Computed values

According to r2SCAN+rVV10//rev-vdW-DF2, CH3CH2CH2CH2* ⟶ CH3CH2CH2CH* + H* at the Al-terminated (110) facet of γ-phase TiAl (remark: not checked against measurements; the slab's lower magnetic state isn't used) has an energy of reaction with all species adsorbed separately of -0.67 eV.

At the RPBE//rev-vdW-DF2 level, the reaction CH3NC(CH3)N* + O* → CH3C(N)NCH2* + OH* on Cu(111) (remark: not checked against measurements) shows an energy of reaction with all species adsorbed separately of 0.33 eV.

At the HSE06 (partly with r2SCAN force constants) + T-matrix and Boltzmann transport level, a copper-on-indium substitution in bixbyite In2O3 (Ia-3, no. 206) (S6 In site, q = 0, 2 unpaired spins, 1×10²⁰ defects/cm³) (remark: the same calculation in r2SCAN missed its lab check; leaves out scattering by the defect's spin or reorientation) shows a kL (T = 200 K) of 20.6 W/(m K), a kL (T = 400 K) of 9.00 W/(m K) and a kL (T = 600 K) of 6.07 W/(m K).

According to rev-vdW-DF2, the band of the rock of CH2 bonded to C and Si (mixed with the rock of CH2 bonded to two C; one mode per cell) at the reacting site after the step Si-H* + Si(nPr)Cl3 → Si-Si(nPr)Cl2* + HCl on Si(100)-(2×1), with one H on each dimer atom (1.2 nm² cell) (remark: the product may have lower forms) has a wave number (harmonic) of 671 cm⁻¹.

According to RPBE ΔSCF on r2SCAN+rVV10 geometries, a surface Si atom (bonded to 4 Ni and Si, and to O of the adsorbate; 0.1 Å above the adsorbate-free surface's top heavy atom) beside intact adsorbed O2 on clean (010)-oriented NiSi surface (Pnma convention, b shorter than a and c) (at a coverage of 0.89/nm²) (remark: its lab check passed, but had no case like this; the thin slab distorts; the surface is metastable, as it has a lower form; at best metastable, as a reacted form is lower) has a Si 2p3/2 BE (vs. EF, one-point calibration to experiment) of 99.74 eV and a binding energy offset of the silicon 2p3/2 photoemission peak from the substrate's own peak of 0.06 eV.

According to r2SCAN+rVV10, a freestanding Hf0.5Zr0.5O2 membrane with (011) faces and 8 cation layers, derived from the polar oIII polymorph (Pca2_1) (polar c axis, alternating Hf and Zr planes, 1×2 supercell, 3 OH⁻ adsorbed on the positive surface and 3 H⁺ on the negative surface per 75 Å² cell) (remark: not checked against measurements; includes the effect of the field from its faces' net charge; it may have no barrier to the lower form; only metastable) has an excess stress per surface in the direction of the 5.25 Å cell edge (positive values tensile) of -1.07 N/m, an excess stress per surface transverse to the 5.25 Å cell edge (positive values tensile) of 2.16 N/m and an abs. excess shear stress (per face, along the 5.25 Å cell axis) of 0.36 N/m.

At the DD-r2SCAN level, a tantalum interstitial defect in wurtzite GaN (ground-state configuration in each charge state) (remark: the same atoms are lower as another defect; not checked against measurements) shows a charge-state transition level (+3/+2) referenced to the VBM of 2.39 eV, a pressure derivative of the (+3/+2) level position above the valence-band maximum of 0 meV/GPa and a ∂(E_CBM − ε(+3/+2))/∂P of 38 meV/GPa.

At the r2SCAN + one-dimensional multiphonon theory with HSE06 coupling level, a nitrogen-on-carbon substitution complexed with a hydrogen interstitial defect in 4H-SiC (k configuration on the C sublattice, M(q = +2) = 0 μ_B, M(q = +1) = 1 μ_B) (remark: a lower electronic state was found; it has rearranged away from the named sites; one charge is never the lowest (negative U); the pair isn't bound at some charges; one vibration describes it poorly; the carrier changes its orbital on the way; such values missed their lab check badly, and real capture can be far faster) shows a direct multiphonon hole capture cross-section at 300 K, charge state +1 of 3.1e-21 cm².

According to B2GP-PLYP-D3(BJ)//ωB97X-D3(BJ), the gas-phase dissociation ZrCl2(NEt2) → ZrCl(NEt2) + Cl (remark: not checked against measurements; a ground state's spin is unsure) has a bond cleavage energy at 0 K of 5.46 eV.

According to RPBE//rev-vdW-DF2, the AlCl adsorbate on Rh(211) (remark: the same calculation in rev-vdW-DF2 missed its lab check on binding energies) has a harmonic free energy of adsorption at 10 Pa and 200 °C of -2.32 eV, a harmonic free energy of adsorption at 10 Pa and 300 °C of -2.08 eV and a harmonic free energy of adsorption at 10 Pa and 400 °C of -1.85 eV.

According to r2SCAN+rVV10, pseudomorphic Hf on monolayer MoS2 (2 monolayers) has a work function of 4.26 eV, a nearest-neighbour distance between first-layer atoms and substrate S atoms of 2.57 Å, a magnitude of the Hirshfeld spin moment per top-layer atom of 0.98 μB and a d-band center of the topmost atomic layer (EF = 0) of 1.75 eV.

At the LAK on r2SCAN geometries level, an O atom (bonded to 3 In and 1 Zn; 3.86 Å from the defect) at an O vacancy holding two H (charge 0; as two H on metals; the missing O was bonded to 3 In and 1 Zn; nearest metals In at 2.1 Å, Zn at 2.1 Å, In at 2.2 Å, In at 2.6 Å and Zn at 2.9 Å) in amorphous In-Zn-O with In:Zn = 1:3 (remark: such values missed their lab check; a learned potential made the glass) shows a NQCC C_Q for ¹⁷O of -3.88 MHz.

According to RPBE//r2SCAN+rVV10, the reaction Sn (second layer) + Si (top layer) → Sn (top layer) + Si (second layer) (direct exchange between the top two layers; the two bonded atoms swap places directly, with no adatom or vacancy to help) on clean (001) surface of silicon with 2×1 periodicity (surface supercell of 2.36 nm²) (remark: not checked against measurements; a bare dimer is flat rather than buckled in some state; its electronic state is in doubt) has a ΔE‡ of 0.88 eV and an activation energy for the back reaction of 1.37 eV.

At the r2SCAN-D4//PBE0-D3(BJ) level, the gas-phase reaction InF3(py) → InF3 + pyridine (py: pyridine) (remark: this method missed its lab check) shows a bond dissociation enthalpy (BDE) at 298 K of 152.7 kJ/mol.

According to r2SCAN meta-GGA, GaAs (F-43m, no. 216) ((100) biaxial tension, equal in-plane strains, zero out-of-plane normal stress) has an ε⊥ at biaxial strain ε∥ = 0.8% of -0.7 %, an ε⊥ at biaxial strain ε∥ = 2% of -1.7 %, an ε⊥ at biaxial strain ε∥ = 4% of -3.5 %, an ε⊥ at biaxial strain ε∥ = 6% of -5.3 %, an ε⊥ at biaxial strain ε∥ = 8% of -7.3 % and an ε⊥ at biaxial strain ε∥ = 10% of -9.3 %.

At the transition-state theory on ωB97M(2)//PBE0-D3(BJ) level, the gas-phase reaction ZnH(nPr) → ZnH2 + propene (remark: not checked against measurements) shows a log10(k∞/s⁻¹) at 200 °C of -6.9, a log10(k∞/s⁻¹) at 300 °C of -3.4 and a log10(k∞/s⁻¹) at 400 °C of -0.9.